DFT results

CuAl2SbO6 (P3)
functional: r²SCAN+rVV10
ΔE$_f$: -2.29 eV atom⁻¹

BaRh2Ge2As4 (Pc)
functional: r²SCAN
ΔE$_f$: -0.53 eV atom⁻¹

cubic silver(I) iodide (No. 225)
functional: HSE
calculated E$_{gap}$: 1.82 eV
observed: AgI (phase not stated): band gap = 2.8 eV (298 K)

orthorhombic Cd$_3$Be$_2$O$_5$ (No. 36)
functional: r²SCAN
magnetic moment per atom: 0.00 μ_B/atom

tetragonal gallium(II) selenide (No. 138)
functional: r²SCAN+rVV10
calculated smallest direct gap: 1.88 eV
observed: GaSe (phase not stated): smallest direct gap = 2.13 eV (single crystal, 10 K, direct, at zone centre, n=1 exciton energy plus binding energy, excitonic reflection spectrum)

tetragonal Cu$_7$Co$_{17}$O$_{32}$ (No. 115)
functional: r²SCAN+U
maximum local moment m$_{max}$: 2.47 μ_B
saturation magnetisation μ_0M_s: 0.00 T
energy of the lowest non-ferromagnetic order relative to the ferromagnetic state: -6 meV per magnetic atom

orthorhombic NbVS$_4$ (No. 51)
functional: r²SCAN+rVV10
volume: 18.7 Å³ per atom

monoclinic PmUSn$_3$ (No. 12)
functional: r²SCAN
volume: 28.0 Å³ per atom

triclinic CaMoO$_3$ (No. 2)
functional: r²SCAN+rVV10
calculated smallest direct gap: 0.45 eV
calculated energy gap including spin-orbit interaction: 0.36 eV

Ba8V7O22 (C2/m)
functional: r²SCAN+U
remark: the magnetic order is undecided
maximum local moment m$_{max}$: 1.52 μ_B
saturation magnetisation μ_0M_s: 0.15 T
energy of the lowest non-ferromagnetic order relative to the ferromagnetic state: 1 meV per magnetic atom

orthorhombic Ba$_2$CuZrN$_3$ (No. 62)
functional: r²SCAN
density: 5.26 g/cm³
energy above the convex hull of competing phases: 156 meV/atom
atomization energy per atom: 4.93 eV atom⁻¹

MnGeO3 (R3c)
functional: r²SCAN
bulk modulus B$_0$: 202 GPa

monoclinic GaTi$_2$SbO$_8$ (No. 10)
functional: r²SCANh
calculated smallest direct gap: 3.35 eV
calculated energy gap including spin-orbit interaction: 3.35 eV
density: 5.43 g/cm³
energy above the convex hull of competing phases: 14 meV/atom

cubic calcium dichloride (No. 225)
functional: r²SCAN
relative total energy ΔE of the rutile structure: -44 meV/atom

hexagonal Al$_3$C (No. 182)
functional: r²SCAN
ΔE$_f$: 0.27 eV atom⁻¹

rhombohedral MgTi$_2$VN$_4$ (No. 166)
functional: GGA-PBEsol
remark: the magnetic order is undecided
maximum local moment m$_{max}$: 0.34 μ_B
saturation magnetisation μ_0M_s: 0.00 T
magnitude of the spin polarisation P at the Fermi energy: 0.00 %
energy of the lowest non-ferromagnetic order relative to the ferromagnetic state: -2 meV per magnetic atom

trigonal Te$_2$S$_5$ (No. 152)
functional: r²SCAN+rVV10
volume: 27.1 Å³ per atom

tetragonal Si$_2$BAs (No. 112)
functional: r²SCAN
volume: 16.2 Å³ per atom

orthorhombic Sc$_2$Ir$_2$B (No. 47)
functional: r²SCAN
volume: 14.5 Å³ per atom

ZnTiSb2O6 (P-1)
functional: r²SCAN+rVV10
ΔE$_f$: -2.07 eV atom⁻¹

orthorhombic Mn$_3$IrAl (100) (No. 19)
functional: r²SCAN
work function φ: 4.06 eV

orthorhombic CuHfVO$_5$ (No. 36)
functional: r²SCAN
calculated smallest direct gap: 0.63 eV

triclinic BaAu$_2$NbS$_4$ (No. 2)
functional: r²SCAN
volume: 24.8 Å³ per atom

KTlGe2Te3 (P213)
functional: r²SCAN+rVV10
density: 5.60 g/cm³
atomization energy per atom: 3.02 eV atom⁻¹